Compound  System  Functional  Remark  Mean bond distance between the tin atom and its first neighbours [angstrom]  Deviation of the tin position from the ideal site [angstrom]  ⟨d$_{NN}$⟩ of the replaced atom in the pure host [angstrom]
Sn-doped 3C-SiC (F-43m, 7.6×10²⁰ cm⁻³, 1.56% of Si sites substituted)  neutral dopants in a periodic supercell, lattice constants fixed at the undoped r2SCAN values, -43m site symmetry  r2SCAN meta-GGA  not checked against measurements  2.084  0.00  1.887